compound	symmetry	case	theory	result
NbC (niobium carbide)	No. 194	(11-20) facet, 4.7 Å film	GGA-PBE	density of states within about 0.2 eV of the Fermi level 0.499 states/eV per atom
InTe (indium monotelluride)	No. 187	atomically thin sheet, 1 layer	r2SCAN+D3(BJ)	electron affinity 3.72 eV